r2SCAN meta-GGA run on HfZr5Rh4Cu2 (I4mm), +3% biaxial strain in the (110) plane finished: strain along the (110) plane normal = -4.524 %
GGA-PBEsol run on TaW5 (Cmmm), at 3 GPa finished: mean atomic volume = 15.8 Å³/atom
TPSS run on BaCa3H4N4 (I4mm) (remark: doubtful: the cell and its end members may not have kept one structure) finished: alloy formation enthalpy from the I4mm parent compounds BaHN and CaHN = 49.88 meV atom⁻¹
GGA-PBEsol run on In5Ga2Sb3As4 (R3m), -3.6% uniaxial strain along [0001], other dimensions held finished: computed band gap = 0.00 eV
vdW-DF3-opt2 run on Rb2SeF4Br2 (I4/mmm) finished: mean atomic volume = 25.4 Å³/atom
r2SCAN meta-GGA run on Ni2AuSn (Cmcm) finished: total EPC strength λ = 0.332, 300 K electron mean free path = 7.381 nm
PBEsol+D3(BJ) run on Cs2SrMg2S4 (C2/m), -1.6% biaxial strain in the (001) plane finished: E_strain = 3.187 meV atom⁻¹, mean in-plane normal stress in the tension-positive convention = -1.195 GPa
GGA-PBEsol run on MgCd3S2Se2 (R3m), -2% biaxial strain in the (0001) plane finished: lowest zone-center optical phonon frequency (negative if imaginary) = 53.34 cm⁻¹
HSE06 hybrid DFT run on TiMo3Si2C6 (P3m1), +1.5% uniaxial strain along [0001], other dimensions held finished: density of states within about 0.4 eV of the Fermi energy = 0.309 states/eV per atom, E_strain = 3.528 meV atom⁻¹, σ (uniaxial, tension positive) = 6.172 GPa
r2SCAN+D3(BJ)-ATM run on Ag2CdI4 (P-42m) (remark: without LO-TO splitting) finished: highest phonon wavenumber at q = 0 (without LO–TO splitting) = 145 cm⁻¹
HSE12s run on Co6ZnGaSn4 (P6/mmm), on the lattice of Co6ZnGaGe4 finished: density of states within about 0.4 eV of the Fermi energy = 0.336 states/eV per atom, near-EF spin polarization = -22.17 %, maximum local spin moment = 1.863 Bohr magnetons
optPBE-vdW run on ordered Sn0.5Ge0.5 (P-6m2), -2% uniaxial strain along [0001] finished: computed band gap = 0.00 eV